Calculations on praseodymium copper bromide (Pr4CuBr5) (C2/m, No. 12) with r2SCAN+rVV10 yield a reflectance (450 nm) of 20 %, a reflectance (550 nm) of 18 %, a reflectance (633 nm) of 17 % and a reflectance (650 nm) of 16 %. Calculations on the Y-Zr-Rh compound YZr2Rh (P4mm, No. 99) with r2SCAN yield a permittivity at 633 nm (ε1) of -6.1 and a permittivity at 633 nm (ε2) of 21.